PBE predicts that orthorhombic SnGe₂N₄ [Imma] has a mh* (harmonic average over directions) of 0.726 m₀. WC gives cubic BaTiO3 [Pm-3m] (+5.4% shear strain between [001] and [110]) (remark: doubtful) a mh* (harmonic average over directions) of 1.191 m₀. GLLB-SC gives monoclinic YGaAl₄N₆ [Cm] (biaxially strained by +3% in the (100) plane) a mh* (harmonic average over directions) of 1.470 m₀. GFN1-xTB (tight binding) predicts that monoclinic W₄Se₇S [Cm] has a mh* (harmonic average over directions) of 0.791 m₀. PBEsol predicts that Cs6OCl4 [R-3c] (+2% uniaxial strain along [0001], other dimensions held) (remark: doubtful) has a mh* (harmonic average over directions) of 5.470 m₀. PBEsol+D3(BJ) gives monoclinic Ge₃Si₃N₈ [C2] (uniaxial strain ε = +1% along [100]) (remark: doubtful) a mh* (harmonic average over directions) of 1.408 m₀. TPSS predicts that orthorhombic Ba₂TiPbO₆ [Amm2] (biaxially strained by +3% in the (001) plane) has a mh* (harmonic average over directions) of 1.285 m₀. PBEsol gives tetragonal MgCu₂SnS₄ [I-4] (+1.5% [001] uniaxial strain, lateral dimensions fixed) a mh* (harmonic average over directions) of 0.235 m₀, an elastic strain energy of 1.130 meV/atom and a tension-positive uniaxial stress of 1.410 GPa. LAK predicts that orthorhombic GaAl₂N₃ [C222] (under an applied pressure of 5 GPa) has a mh* (harmonic average over directions) of 0.682 m₀. RPBE predicts that monoclinic Ga₄Al₄Sb₃As₅ [Pm] (remark: doubtful: the gap is so narrow that the bands may be inverted) has a mh* (harmonic average over directions) of 0.125 m₀. PBEsol gives tetragonal Li₂ZnSnS₄ [I-4] a mh* (harmonic average over directions) of 0.537 m₀. PBEsol gives monoclinic Cd₃Zn₂S₃Se₂ [Cm] (sheared by +1.12% between the [001] and [010] axes) a mh* (harmonic average over directions) of 0.255 m₀, an elastic strain energy of 0.147 meV/atom and a shear stress τ of 0.202 GPa. PBE gives tetragonal K₂NaCl₃ [I4/mmm] (biaxially strained by -3% in the (001) plane) a mh* (harmonic average over directions) of 1.770 m₀, an elastic strain energy of 10.25 meV/atom and a ⟨σ∥⟩ (tension positive) of -1.650 GPa. PBEsol gives rhombohedral Cs₂LiInCl₆ [R-3m] (biaxially strained by +1.6% in the (0001) plane) a mh* (harmonic average over directions) of 1.670 m₀, an elastic strain energy of 1.426 meV/atom and a ⟨σ∥⟩ (tension positive) of 0.586 GPa. PBE+D4 gives trigonal In₃AlGa₂P₆ [P31m] (under biaxial strain of +2% in the (0001) plane, other dimensions fixed) a mh* (harmonic average over directions) of 0.213 m₀. PBE predicts that α-quartz silicon(IV) oxide [P3₂21] (under an applied pressure of 4.5 GPa) (remark: doubtful) has a mh* (harmonic average over directions) of 3.541 m₀.